Calculated properties

At the rev-vdW-DF2 level, Co(0001) with adsorbed Co(CH2CHCH)(CO)3 shows a d_max(C-O) within the adsorbate of 1.23 Å.
According to r2SCAN on HSE06 geometries, N-site Si (Si_N) in wurtzite GaN (charge 0, spin 1/2, about C1 symmetry, nucleus: Ga with 3 N at 1.93 to 1.96 Å and 1 Si at 2.23 Å, 2.23 Å from the atom with the most spin) has an e²qQ/h for ⁶⁹Ga of 12.4 MHz and a spin-up minus spin-down electron count in the atom's Voronoi cell of 0.036 electrons.
According to transition-state theory on RPBE with r2SCAN+rVV10's prefactor, a single Cu adatom on bare NiSi(010), in the setting Pnma, whose b is the shortest axis (remark: the same calculation in r2SCAN+rVV10 missed its lab check on barriers; the adatom is metastable, as it's lower once it enters or rearranges the surface; the thin slab distorts; the surface is metastable, as it has a lower form) has a jump rate per path along the easiest diffusion direction at 25 °C of 1e+06 s⁻¹, a jump rate per path along the easiest diffusion direction at 100 °C of 2.1e+07 s⁻¹, a jump rate per path along the easiest diffusion direction at 250 °C of 6.9e+08 s⁻¹ and a jump rate per path along the easiest diffusion direction at 400 °C of 4.8e+09 s⁻¹.
At the PBEsol on r2SCAN geometries level, dissolved W in Al3Sc (Pm-3m) (rich limits set by the pure elements or spontaneous vacancies, ignoring other compounds) (remark: the same calculation in r2SCAN missed its lab check) shows an activation energy for Al-vacancy-mediated diffusion at equilibrium under Al-rich conditions, referenced to the most stable site of 4.57 eV and an equilibrium activation energy Q for diffusion via Al vacancies in the Sc-rich limit, measured from its lowest-energy site of 3.00 eV.
At the RPBE on r2SCAN+rVV10 geometries level, a shorted FeCAP made of (001)-oriented Pca21 Hf0.5Zr0.5O2 and W(110) electrodes (abrupt-interface single-domain slab with 8 cation planes, ordered cation arrangement, film lattice imposed in plane on bcc W, zero of polarization at cubic fluorite, 1/2 H inserted at the top interface per topmost cation, P toward the top electrode) (remark: the same calculation in HSE06 missed its lab check) shows a conduction-band offset from the electrode Fermi level (P away from the interface) of 1.42 eV, an n-type SBH (polarization into the interface) of 1.56 eV, a p-type SBH (polarization away from the interface) of 2.75 eV and a hole injection barrier at the electrode to which the polarization points of 2.60 eV.
According to a collision-limit estimate on ωB97M-V//PBE0-D3(BJ), the gas-phase reaction GaMe(NMe2)2 → Ga(NMe2)2 + Me (remark: not checked against measurements) has a log10(k∞,max/s⁻¹) at 200 °C of -17.8, a log10(k∞,max/s⁻¹) at 300 °C of -11.5 and a log10(k∞,max/s⁻¹) at 400 °C of -7.1.
According to HISS, Zn-site Pd (Pd_Zn) in wurtzite ZnO (P63mc) (N↑ − N↓ equivalent to 2 μB at q = +2 and 3 μB at q = +1) (remark: a lower electronic state was found; one vibration describes it poorly; from an extrapolated curve; such barriers missed their lab check, and real ones can be far lower) has a nonradiative electron capture barrier in the Marcus approximation, charge state +2 before capture of 0.33 eV and a Marcus hole-capture barrier, q = +1 of 0.28 eV.
At the r2SCAN+rVV10//rev-vdW-DF2 level, CH2CHC* on γ-TiAl(110) with Al termination (remark: the same calculation in rev-vdW-DF2 missed its lab check; the slab's lower magnetic state isn't used) shows a ΔEf [CH4(g)/H2(g) reference] of 3.47 eV.
At the r2SCAN with semicore states level, an O atom (bonded to 1 In, 1 Ga and 1 Zn at 1.85 to 2.16 Å) in amorphous InGaZnO4 of low density (5.24 g/cm³) (defect-free, quenched sample 7) (remark: such values missed their lab check; a learned potential made the glass) shows a ¹⁷O QCC (C_Q) of 5.13 MHz.
According to RPBE//rev-vdW-DF2, CH2C(CH2)N adsorbed on Si-terminated TaSi2(10-12) (remark: the same calculation in rev-vdW-DF2 missed its lab check) has a formation energy relative to CH4(g), NH3(g) and H2(g) of 3.84 eV.
At the HSE06 ΔSCF level, an Al atom (bonded to 5 O at 1.82 to 1.93 Å; 2.3 Å from the defect's centre; 4.2 Å into the amorphous Al2O3 from the interface at the N face (000-1) of GaN) at interstitial H (charge +1; 3.5 Å into the amorphous Al2O3 from the interface at the N face (000-1) of GaN) in a stack of Al2O3 on GaN(0001) (remark: atoms' shifts narrowly missed their lab check; one small model of the interface; the glass has partly ordered; includes a wider rearrangement of the stack; the frozen core made Al's shifts 12% off in test molecules) shows an aluminum 2p binding energy minus its average over the interior of the amorphous Al2O3 lacking the defect of 0.78 eV.
According to harmonic transition-state theory on RPBE//rev-vdW-DF2, BH2Cl(a) → BHCl(a) + H(a) on the Ir(111) facet (remark: only an estimate, as no saddle converged) has a log10(k1/s⁻¹), forward step, T = 200 °C of 10.0, a log10(k1/s⁻¹), forward step, T = 300 °C of 10.5, a log10(k1/s⁻¹), forward step, T = 400 °C of 10.8, a log10 of the reverse rate constant in s⁻¹ at 300 °C, per site at unit coverages of 9.8 and a log10 of the reactive sticking coefficient at 300 °C of 0.0.
According to detailed balance with unit sticking on r2SCAN+rVV10//rev-vdW-DF2, SiH2Br2 on Si-terminated hexagonal MoSi2(10-11) (remark: the same calculation in rev-vdW-DF2 missed its lab check on binding energies) has a log10 of the rate constant for desorption in s⁻¹ at 200 °C of 11.7, a log10 of the rate constant for desorption in s⁻¹ at 300 °C of 12.4 and a log10 of the rate constant for desorption in s⁻¹ at 400 °C of 12.9.
According to rev-vdW-DF2//r2SCAN+rVV10, the reaction [C2H3O2]* + Ta(NMe2)5 → NMe2* + [C2H3O2]Ta(NMe2)4 (Ta(NMe2)5 = pentakis(dimethylamido)tantalum) at a full inhibitor layer of acetic acid (bound by AcOH + OH* → C2H3O2* + H2O; 3.4 per nm²) on amorphous SiO2 surface with an OH density of 4.1 nm⁻² (simulation cell cross-section 1.45 nm²) (remark: not checked against measurements; one patch of a glass that a learned potential made; the slab has a lower form) has a reaction energy to the adsorbed products, relative to the separated reactants of -1.45 eV and an overall energy change of reaction from isolated reactants to isolated products of -0.79 eV.
According to harmonic transition-state theory on optB88-vdW//rev-vdW-DF2, the reaction Zr(MeCp)* → Zr(cyclo[C(CH2)CHCHCHCH])* + H* on Si-terminated ZrSi2(021) (axes c < a < b) (remark: the same calculation in rev-vdW-DF2 missed its lab check on barriers; the barrier may be too low, as DFT didn't follow the whole path) has a log10(k1/s⁻¹), forward step, T = 200 °C of 0.7, a log10(k1/s⁻¹), forward step, T = 300 °C of 2.8, a log10(k1/s⁻¹), forward step, T = 400 °C of 4.3 and a log10 of the reverse rate constant in s⁻¹ at 300 °C, per site at unit coverages of 2.4.
At the ωB97M-V/SMD//B3LYP-D4 with 12 explicit outer waters and a learned potential's vibrations level, the aqueous conversion of [La(NH3)(H2O)7]³⁺ (square antiprismatic, singlet) to [La(NH3)(H2O)8]³⁺ (capped square antiprismatic, singlet) (H₂O(l) used to balance the equation) (remark: not checked against measurements; unsure by about 10 kJ/mol) shows a change in standard Gibbs free energy at 25 °C of 20.0 kJ mol⁻¹.
According to HSE06 ΔSCF on r2SCAN+rVV10 geometries, a Hf atom (in C6H16HfN2; bonded to 2 N, and to 3 O of the surface) of the adsorbed product of the step O-H* + O-Hf(NEtMe)3* → (O)2Hf(NEtMe)2* + HNEtMe (earlier: Hf(NEtMe)4 binds at O-H and loses NEtMe as HNEtMe) on hydroxylated hexagonal La2O3(0001), with 10.0 OH per nm² (coverage 0.83 per nm²) (remark: not checked against measurements; one of several forms of this termination; the surface is metastable, as it has a lower form; the product may have lower forms; a little less sure, as it converged slowly; less sure for a transition metal in a compound) has a Hf 4f7/2 binding energy shift relative to Hf bonded to 4 N in gas-phase Hf(NEtMe)4 of -1.68 eV.
At the RPBE//rev-vdW-DF2 level, Mo(321) with adsorbed CH3C(C)O (remark: the same calculation in rev-vdW-DF2 missed its lab check) shows a formation energy relative to CH4(g), H2O(g) and H2(g) of 2.38 eV.
According to DD-PBE0, hydrogen interstitial (H_i) in amorphous In-Ga oxide with In:Ga = 3:1 (180-atom cell, configuration 1, Fermi energy at the conduction band edge, ½H2 reference) (remark: a learned potential made the glass; not checked against measurements; includes a lasting rearrangement of the glass) has a ΔEf of OH adjacent to two trapped electrons at its lowest-energy site (q = -1) of -0.55 eV.
At the ωB97M-V//ωB97X-D3(BJ) level, gaseous HfF4(CO) (name: carbonyltetrafluorohafnium) (remark: not checked against measurements; DFT may falsely share the charge between the ion's pieces) shows an adiabatic ionisation potential (AIP) for forming the cation as weakly bound fragments of 12.44 eV.
According to r2SCAN+rVV10, polar orthorhombic Hf0.5Zr0.5O2 with Ti substituting for 6.25% of the cations (one Hf15Zr15Ti2O64 quasi-random supercell as a single-domain (111) film, equibiaxial strain of -1%, Voigt axes set with 1 on the long axis and 3 on the polarization vector counted from the fluorite structure) has a frozen-ion piezoelectric stress coefficient e33 of 0.66 C m⁻², an e33^int of -2.44 C m⁻² and a frozen-ion elastic constant C33 of 449 GPa.
At the DFT (LDA) level, magnesium- and silicon-codoped wurtzite GaN, with 8.33% and 8.33% of cation sites occupied, respectively ((0001) thin film under -2% biaxial strain, one quasirandom Ga40Mg4Si4N48 supercell) (remark: not checked against measurements) shows an a of 3.084 Å and a unit-cell edge c of 5.181 Å.
According to r2SCAN+rVV10, the reaction Cl(g) → Cl(surface) on Cu(100) + 3.9 Cl/nm² (adsorbed on the bare surface) (1.01 nm^2 surface supercell) (remark: this method missed its lab check) has a cumulative average reaction energy up to this coverage, starting from zero of -3.81 eV.
According to DFT-r2SCAN, an O atom (bonded to 1 In, 1 Ga and 1 Zn; 2.57 Å from the defect) at an O vacancy holding one H (charge +1; as H on metal; the missing O was bonded to 1 In, 1 Ga and 2 Zn; nearest metals Ga at 1.8 Å, Zn at 1.9 Å, In at 2.4 Å, Zn at 2.6 Å and Ga at 3.6 Å) in amorphous InGaZnO_x (In/Ga/Zn molar ratio 1/3/2) (remark: such values missed their lab check; a learned potential made the glass) has a ¹⁷O QCC (C_Q) of 5.60 MHz and an asymmetry ηQ of the quadrupole coupling tensor of 0.21.
According to r2SCAN on r2SCAN+rVV10 geometries, reacted F2 (split into F (on N) and F (on Si)) on β-Si3N4(0001) with 6.0 F and 6.0 NH per nm² (surface concentration Γ = 0.67 nm⁻²) (remark: other products may be lower) has a vacuum-level shift upon adsorption (vs. the adsorbate-free surface) of 0.30 eV.
At the DFT-r2SCAN level, As-site O (O_As) in zinc-blende AlAs (F-43m) (lowest-energy configuration for each charge state) (remark: not checked against measurements) shows a lowest of the three principal elastic dipole components, charge -1, Fermi level pinned to the VBM (positive = lattice dilation) of -18.1 eV, an elastic dipole P_mid (intermediate eigenvalue, positive for outward expansion of the crystal), charge -1, EF = VBM of -14.9 eV and a maximum eigenvalue of the elastic dipole tensor Pij for q = -1 and EF = E_VBM (positive = expansive) of -1.9 eV.
At the PW6B95-D3(BJ)//ωB97X-D3(BJ) level, the gas-phase reaction Hf(N(CH3)2)3Cp + Si(OH)(NH2)3 → Hf(OSi(NH2)3)(N(CH3)2)2Cp + HN(CH3)2 (second reactant: a molecular model of a silanol on nitride; surface modeled: silicon nitride) (remark: not checked against measurements) shows an enthalpy of reaction at 298 K of -93.9 kJ mol⁻¹.
At the r2SCAN-D4//ωB97X-D3(BJ) level, vapor-phase Hf(NCO) splitting into one hafnium atom and NCO (remark: not checked against measurements; an atom's spin-orbit lowering may be too small) shows a BDE at 0 K of 5.22 eV.
At the r2SCAN+rVV10 level, Ba-substituted perovskite SrTiO3 (4 Ba on Sr sites per 8 formula units) (one quasi-random cell, (001) film at +1% biaxial strain, space group Ama2, pseudocubic axes a ≤ b) (remark: not checked against measurements; for one orientation of the dopants) shows a lattice constant a of 3.990 Å, a lattice constant b of 3.990 Å, a cell parameter along the c axis of 3.912 Å, a volume per formula unit of 62.27 Å^3 and a mean interoctahedral B–X–B bond angle of 173.0 degrees.
According to r2SCAN-D4//ωB97X-D3(BJ), electron-impact cracking of SF3 gas to SF2⁺ + F + 2e⁻ (remark: not checked against measurements) has a thermodynamic threshold energy at 0 K of 12.65 eV.
At the ωB97X-D3(BJ) level, gaseous Ta(NEt2)2⁺ (singlet, rearranged, cation of: bis(diethylamido)tantalum) (remark: a ground state's spin is unsure) shows a zero-point vibrational energy of 7.619 eV.
According to r2SCAN+rVV10, a vacuum-separated HfO2 (001) slab containing 2 cation planes and constructed from the nonpolar orthorhombic structure (space group Pbcn) (indices based on a 4.9 × 5.7 × 5.2 Å unit cell, bare surfaces) (remark: not checked against measurements; the film left that phase as it relaxed, and what it became depends on the search; the k-mesh can miss a band edge) has an IP (average of both sides) of 7.09 eV, an electron affinity χ (two-surface average) of 2.35 eV and a theoretical band gap (counting any surface states) of 4.8 eV.